Formula	System	Functional	Remark	Reaction energy for separately adsorbed reactants and products [eV]
the reaction CH3CHCH2* → CH3CHCH* + H* on Al/Ni-terminated NiAl(110)	-	r²SCAN+rVV10//rev-vdW-DF2	not checked against measurements	-0.08
dissociation of adsorbed MoOBr2 into MoBr2* and O* on Si-terminated t-MoSi2(112) (tetragonal)	-	optB88-vdW//rev-vdW-DF2	this method puts whole depositions too far uphill	-0.62
formation of adsorbed carbon and boron atoms from adsorbed BC on aluminum-terminated Al3Ta(110)	-	rev-vdW-DF2	not checked against measurements	1.61
surface reaction SiIN(C(CH3)(NCH(CH3)2))(CH(CH3)2)(ads) → iPr-amd(ads) + SiI(ads) on NiSi2(111) with Si termination	iPr-amd: N,N'-diisopropylacetamidinate	RPBE//rev-vdW-DF2	not checked against measurements	-0.21